DFT results

* Mg2SnGeP4 in I-4, no. 82, element: Ge: r2SCAN, initial state alone mean initial-state estimate of the Ge 3d5/2 binding energy 29.14 eV, range of the initial-state estimates of Ge 3d5/2 over the sites 0.00 eV